First-principles data

Pt4SiGe in Cmmm
functional: PET-OMAD-S (machine-learned potential)
remark: doubtful
mixing energy relative to Pt<sub>2</sub>Si and Pt<sub>2</sub>Ge in the I4/mmm structure: 9.459 meV/atom